Formula; Space group; Theory; Conduction-band effective mass [mₑ]
KLiSe; P4/nmm; DFT-HSE06; 0.28